First-principles data

CrTa2O6 (P42/mnm), (110) surface, ending in 3 O over Cr2Ta4O6 | DFT-r2SCAN | surface formation energy: 0.9 J/m^2
chalcopyrite CdGeAs2, substitutional Li on the Cd site | DD-RSH-CAM | acceptor ionization energy (0/1−): 0.01 eV | trap depth E_c − E_t (0/1−): 0.58 eV
Y3BiO3 (No. 12), substitutional Te on the Bi site | r2SCAN with HSE06 band edges | trap level E_t − E_v (1+/1−): 0.28 eV | trap depth E_c − E_t (1+/1−): 0.43 eV
Ru2B3 (No. 194), (10-11) surface plane, terminated by B over B and RuB | DFT-r2SCAN | work function: 5.4 eV